Crystal & Space group & Case & Theory & Calculated E$_g$ [eV] \\
\hline
CdHgSe2 & P4/mmm & on the lattice of CdHgS2 & DFT-PBEsol & 0.0 \\